{"compound": "yttrium substituted on the hafnium site at the 180° domain wall on (010) in ferroelectric Pca2_1 HfO2", "system": "with the tetragonal pattern reversed and the polar layers in register, which is locally Pbca, at -2% biaxial strain across the polar axis, charge -1, defect at (0, 0, 0) of the non-polar parent's cell, one defect per 52 Å² of wall", "method": "r2SCAN on r2SCAN+rVV10 geometries", "remark": "not checked against measurements; uncorrected for its images' field, which can attract the wall", "Eb to the domain wall (positive if attractive) [eV]": 0.035, "unsigned energy difference of the defect between the two domains [eV]": 0.001}
{"compound": "(Fe_Ti–V_O) defect associate at the 180° domain wall lying in the (110) plane of tetragonal PbTiO3", "system": "in-plane lattice (a, b) clamped to SrTiO3, charge +1, defect coordinates (0.5, 0.5, 0.5) and (0.5, 0.5, 0) referred to the non-polar parent unit cell, 1 defect / 91 Å² of wall", "method": "r2SCAN+rVV10", "remark": "not checked against measurements; the wall slides freely from some places; uncorrected for its images' field, which can attract the wall", "Eb to the domain wall (positive if attractive) [eV]": 0.182}